- SnY4PTe2 (P2/m), substitutional I impurity at the Te site (ITe) (site 1 of 2), 1 in every 8 substituted: HSE06 substitution energy 0.9 eV
- BaSi2 (R-3m), substitutional Sr impurity at the Ba site (SrBa), 1 in every 8 substituted: MACE-MPA-0 (machine-learned potential) substitution energy -0.2 eV
- Ti5Hf2C2N5 (P-1), S substituting for N (next to 6 Ti), 1 in 10: HSE06 substitution energy 2.0 eV
- Rh6MnNb (P4/mmm), substitutional W impurity at the Nb site (WNb), 1 in every 4 substituted: PET-OMat-S (machine-learned potential) substitution energy 0.6 eV